Simulation summary

[MACE-MPA-0 (machine-learned potential)] V4InAlC2 in P-6m2: incompressibility = 177 GPa